Relaxed structures from a DFT study of these cases:
- bulk wurtzite Al0.67Sc0.33N; ordered alloy with zigzag chains of the rarer cation, stress-free
- bulk fcc Pt; stress-free
- a shorted capacitor of wurtzite Al0.67Sc0.33N (0001) between Pt(111) electrodes; 8 cation planes thick, ordered alloy with zigzag chains of the rarer cation, fcc Pt strained to fit the film, abrupt single-domain model

They can include metastable forms, forms that only their symmetry keeps from distorting, and reference structures, such as a clean host or a free molecule. Many lattices were held, and may come from another functional. Learned potentials proposed many of the starting structures, and made any amorphous part.

A periodic stack of film and electrode (32 Al, 48 N, 40 Pt and 16 Sc atoms), relaxed in r2SCAN+rVV10 with its third lattice vector free:
136
Lattice="5.6364 0 0 0 9.8101 0 1.2619 -0.8673 31.507" pbc="T T T"
Al 2.819 1.683 0.007
Al 0.003 3.247 0.005
Al 0.008 6.585 0.009
Al 2.822 8.147 0.014
N 2.901 1.799 1.895
N 0.083 3.137 1.891
N 0.084 6.696 1.896
N 2.901 8.034 1.9
N 5.486 0.013 2.028
N 2.671 4.916 2.015
Sc 1.932 0.012 2.345
Sc 4.744 4.916 2.357
Al 4.685 1.685 2.454
Al 1.867 3.252 2.454
Al 1.867 6.58 2.456
Al 4.686 8.15 2.454
N 4.616 1.794 4.344
N 1.796 3.149 4.344
N 1.797 6.684 4.346
N 4.617 8.043 4.344
N 2.026 0.013 4.54
N 4.836 4.918 4.552
Sc 5.572 0.013 4.822
Al 2.835 1.699 4.915
Al 5.654 3.239 4.924
Sc 2.755 4.917 4.857
Al 5.654 6.597 4.925
Al 2.835 8.137 4.913
N 2.913 1.804 6.803
N 5.736 3.141 6.817
N 5.735 6.697 6.817
N 2.912 8.035 6.802
N 5.495 0.014 7
N 2.686 4.919 7.051
Sc 1.953 0.014 7.269
Sc 4.778 4.919 7.308
Al 4.689 1.695 7.386
Al 1.875 3.233 7.408
Al 1.875 6.606 7.407
Al 4.687 8.144 7.386
N 4.612 1.795 9.267
N 1.801 3.135 9.296
N 1.8 6.704 9.296
N 4.611 8.044 9.267
N 2.034 0.014 9.449
N 4.847 4.919 9.532
Sc 5.583 0.014 9.753
Sc 2.749 4.92 9.767
Al 2.843 1.68 9.869
Al 5.655 3.215 9.866
Al 5.654 6.623 9.866
Al 2.843 8.159 9.869
N 5.736 3.105 11.744
N 5.736 6.735 11.744
N 2.922 1.778 11.752
N 2.921 8.061 11.752
N 5.496 0.014 11.918
N 2.68 4.92 12.05
Sc 4.832 4.92 12.166
Sc 1.929 0.014 12.278
Al 1.86 3.186 12.333
Al 1.86 6.654 12.335
Al 4.694 1.671 12.368
Al 4.693 8.168 12.37
N 1.787 3.127 14.221
N 1.787 6.712 14.224
N 4.615 1.781 14.251
N 4.614 8.057 14.253
N 2.001 0.014 14.437
Sc 2.778 4.919 14.374
N 4.853 4.92 14.355
Al 2.826 1.692 14.844
Al 5.648 3.247 14.844
Al 5.648 6.592 14.85
Sc 5.564 0.013 14.86
Al 2.825 8.146 14.851
N 2.902 1.813 16.703
N 5.749 3.149 16.715
N 5.749 6.689 16.721
N 2.898 8.027 16.712
N 5.444 0.013 17.033
Sc 1.983 0.02 17.35
Al 4.649 1.77 17.425
Al 4.645 8.065 17.435
Sc 4.921 4.918 17.501
Al 1.803 3.048 17.557
Al 1.801 6.793 17.572
Pt 2.587 4.914 18.984
Pt 5.47 0.01 19.282
Pt 4.057 2.536 19.739
Pt 4.059 7.266 19.743
Pt 2.688 -0.002 19.826
Pt 1.263 2.449 19.843
Pt 5.514 4.902 19.94
Pt 1.26 7.361 19.872
N 5.458 0.019 21.247
Pt 2.657 1.641 22.109
Pt 5.437 1.786 22.083
Pt 1.301 4.102 22.113
Pt 4.031 4.126 22.078
Pt 2.651 6.446 22.079
Pt 5.467 6.517 22.139
Pt 1.309 8.926 22.138
Pt 3.99 8.868 22.099
Pt 4.045 0.777 24.34
Pt 2.655 3.245 24.343
Pt 1.215 0.82 24.355
Pt 5.468 3.278 24.369
Pt 1.229 5.705 24.372
Pt 4.042 5.712 24.382
Pt 2.645 8.128 24.37
Pt 5.456 8.147 24.392
Pt 2.656 0.022 26.59
Pt 5.398 -0.032 26.567
Pt 1.233 2.442 26.639
Pt 4.089 2.379 26.555
Pt 2.575 4.852 26.575
Pt 5.472 4.953 26.612
Pt 1.284 7.286 26.598
Pt 4.049 7.356 26.676
Pt 4.031 4.034 28.607
Pt 1.214 8.968 28.612
Pt 5.532 1.469 28.925
Pt 2.72 1.716 28.92
Pt 2.728 6.365 28.929
Pt 6.684 4.028 29.013
Pt 5.554 6.636 28.952
Pt 3.866 8.922 29.028
N 5.823 0.995 30.944
N 3.007 2.199 30.942
N 3.014 5.892 30.949
N 5.833 7.112 30.965
N 6.176 4.051 31.148
N 3.356 -0.858 31.167
Sc 6.843 -0.85 31.264
Sc 4.027 4.045 31.258
